DFT results

CdZn2SeTe2 (Cm) by MACE-MPA-0 (machine-learned potential) -> formation energy -0.54 eV per atom